Simulation summary

With HISS, we obtain for F incorporated on the C sublattice complexed with a vacancy on the C sublattice in 4H-SiC (on two quasi-cubic C lattice sites, total spin moment 1 μB in the 0 charge state and 0 μB in the -1 charge state) a mass-weighted displacement ΔQ between the charge states (0/-1) of 5.02 amu^½ Å and a largest displacement of an atom between the charge states (0/-1) of 0.82 Å.